Computed values

Si(100)-(2×1), with one NH2 and one H on each dimer, and every NH2 on the same side of the row, etch step (*Si)2(*SiH)Si(NH2) + HF(g) + H2O(g) → (*Si)(*SiH)SiF(NH2) + *SiH + H2O(g) (HF breaking the Si-Si back bond, with H2O as the proton's relay), 1.18 nm² cell; r2SCAN+rVV10 (remark: its k-points omit Γ, so the gap may be too wide); calculated thin-slab energy gap before the reaction step, taking surface states into account 1.52 eV; calculated transition-state bandgap of the thin slab with surface states 1.58 eV; calculated post-step slab gap (thin slab, incl. surface states, free of gaseous products) 1.65 eV
β-Si3N4(0001) with 6.0 F and 6.0 NH per nm², etch step (*N)2SiF2 + HF(g) → (*N)SiF3 + *NH (HF breaking the Si-N back bond; once the site has reacted with 1 HF; the site also has a dative bond to *NH2), 1.50 nm² cell; HSE06-D3(BJ)//r2SCAN+rVV10 (remark: one edge is a state of the slab's back); calculated thin-slab energy gap before the reaction step, taking surface states into account 5.01 eV; E_HOMO − E_vac of the slab before reaction -7.13 eV; slab LUMO energy vs. vacuum before the reaction step -2.12 eV; calculated transition-state bandgap of the thin slab with surface states 4.98 eV
a-SiO2 with 4.1 Si-CH3 groups/nm², etch step (*O)3Si(CH3) + HF(g) → (*O)2SiF(CH3) + *OH (HF breaking the Si-O back bond), at the Si atom initially coordinated to three O at 1.62, 1.64 and 1.67 Å and one C at 1.85 Å, breaking the 1.62 Å bond, 1.45 nm² supercell; HSE06-D3(BJ)//r2SCAN+rVV10 (remark: one patch of a glass that a learned potential made; one site of one small amorphous model); calculated thin-slab energy gap before the reaction step, taking surface states into account 6.96 eV; E_HOMO − E_vac of the slab before reaction -7.94 eV; slab LUMO energy vs. vacuum before the reaction step -0.98 eV; calculated transition-state bandgap of the thin slab with surface states 7.30 eV